At the PW6B95-D3(BJ)//ωB97X-D3(BJ) level, the gas-phase proton-transfer reaction SiH(CH3)3 + CH3CH2OH → SiH(CH3)2(OCH2CH3) + CH4 shows a ΔrH(298 K) of -107.9 kJ/mol.

According to r2SCAN-D4//ωB97X-D3(BJ), the gas-phase ligand exchange Ir(Me-amd)(CO)2 + SiH2Cl2 → IrCl(CO)2 + SiH2ClN(C(CH3)(NCH3))(CH3) (Me-amd: N,N'-dimethylacetamidinate) (remark: not checked against measurements) has a ΔrH(298 K) of 78.0 kJ/mol.

According to ωB97M-V//ωB97X-D3(BJ), the gas-phase ligand exchange Rh(C2H4)2(acac) + SiH3N(CH3)2 → Rh(N(CH3)2)(C2H4)2 + SiH3OC(CH3)(CHC(CH3)(O)) (acac: acetylacetonate) (remark: not checked against measurements) has a ΔrH(298 K) of 159.1 kJ/mol, a Gibbs free energy change for the reaction at 100 °C and 1 bar of 152.0 kJ/mol, a Gibbs free energy change for the reaction at 200 °C and 1 bar of 150.0 kJ/mol, a Gibbs free energy change for the reaction at 300 °C and 1 bar of 148.0 kJ/mol and a Gibbs free energy change for the reaction at 400 °C and 1 bar of 145.9 kJ/mol.

At the CCSD(T)//ωB97X-D3(BJ) level, the O-atom transfer Pt(CH3)2(CO)(g) + N2O(g) → PtO(CH3)2(CO)(g) + N2(g) (remark: the same calculation in ωB97M-V missed its lab check on transition metals' reaction enthalpies) shows a ΔrH(298 K) of -97.9 kJ/mol.